First-principles data

Crystal, Symmetry, System, Functional, VBM depth below vacuum [eV]
Na3ScBr6 (0001), "P-31c, No. 163", 12.9 Å thick, OFR2, 7.56
SrZnO2 (11-20), "R-3m, No. 166", 7.6 Å thick, vdW-DF-cx, 4.13